Calculations on a slab model of the (010) surface of silica (SiO2) (about 9 Å thick) with SCAN yield an electron affinity of 4.81 eV. With PBE+D3(BJ), we obtain for a nanosheet of HfSnS4 (C2/m) (1 layer) an electron affinity of 6.20 eV. Calculations on the (100) InGa2Sb3 surface (I-4m2) (8.9 Å film) with PBEsol+D3(BJ) yield an electron affinity of 3.87 eV. With GGA-PBEsol, we obtain for the (11-20) ordered Mg0.5Zn0.5Te surface (R3m) (8.8 Å film) an electron affinity of 3.46 eV. With GGA-PBE, we obtain for the (001) orthorhombic CsAgCl2 surface (5.8 Å film) an electron affinity of 2.61 eV. Calculations on the (10-10) w-aluminum nitride surface (8.1 Å film) with HSE06@PBE yield an electron affinity of 2.77 eV. When AlN (wurtzite, P63mc) is measured, the electron affinity is 1.9 eV (298 K). With r²SCAN, we obtain for the (100) Sn3Si2CGe4 surface (Imm2) (4.0 Å film) an electron affinity of 4.28 eV. Calculations on the (010) ordered Rb0.5K0.5LaTe2 surface (C2/m) (4.7 Å film) with vdW-DF-cx yield an electron affinity of 2.44 eV.